Calculations on the reaction AsH3(g) + CH3* → AsH2* + CH4(g) (exchange with a surface group; the molecule's H atom bonds to the surface group's C atom, and the rest of the molecule stays on the surface) at a surface Ga atom on otherwise adsorbate-free GaAs(110) surface (H adsorbed on a neighbouring As atom, 1.35 nm² slab cell) with r2SCAN+rVV10 yield a transition-state Bader charge of the reacting C atom of -0.46 e, a transition-state Bader charge of the reacting As atom of 0.31 e and a transition-state Bader charge of the reacting H atom of 0.18 e.
With r2SCAN+rVV10, we obtain for the reaction N2H4(g) + C2H5* → N2H3* + C2H6(g) (exchange with a surface group; the molecule's H atom bonds to the surface group's C atom, and the rest of the molecule stays on the surface) at a surface Ga atom on otherwise hydrogen-covered GaN(0001) surface (75% H coverage of the top-layer atoms, H bonded to a neighbouring Ga, lateral cell area 1.05 nm²) a transition-state Bader charge of the reacting C atom of -0.39 e, a transition-state Bader charge of the reacting N atom of -0.89 e and a transition-state Bader charge of the reacting H atom of 0.31 e.
Calculations on the etch step (*CH2)SiF(CH3)2 + H2O(g) → *CH3 + SiF(CH3)2(OH)(g) (H2O breaking the last Si-C back bond) on α-cristobalite SiO2(101) with 4.9 single silanols per nm² (1.63 nm² cell) with r2SCAN+rVV10 (remark: charges from the smooth valence density) yield a transition-state Bader charge q of the reacting carbon atom of -1.24 e, a transition-state Bader charge q of the reacting silicon atom of 2.94 e, a transition-state Bader charge q of the reacting oxygen atom of -1.36 e and a transition-state Bader charge q of the reacting hydrogen atom of 0.40 e.
Calculations on the etch step CF3I(g) → CF3 (on 1 In) + I (on 1 As) (CF3I breaking its C-I bond) on bare (110) facet of InAs (A = 1.57 nm² per surface cell) with r2SCAN+rVV10 yield a transition-state Bader charge of the reacting C atom of 1.58 e and a transition-state Bader charge of the reacting I atom of -0.10 e.